First-principles data

- gold in Fm-3m, Co solute substituting for Au at the 60° dislocation with Burgers vector 1/2⟨110⟩, b = 1/2⟨110⟩, line direction ⟨110⟩, slip plane (111), defect spacing of 8.7 Å along the line: PBEsol Co nearest-neighbour distance in bulk 2.82 Å, Löwdin atomic charge on Co (bulk) 0.26 e, Hirshfeld μ(Co), bulk site 1.73 Bohr magnetons
- interstitial Co in amorphous WO3, net charge +2, mean of per-cell minimum-energy sites: r2SCAN (remark: this method missed its lab check; a learned potential made the glass) d_min(Co–X), X = any neighbouring atom 1.91 Å
- an extra Co atom in amorphous Nb2O5, charge 0, mean over cells' lowest sites: r2SCAN (remark: this method missed its lab check; a learned potential made the glass; charge or spin leaves the guest in some cells) d_min(Co–X), X = any neighbouring atom 1.97 Å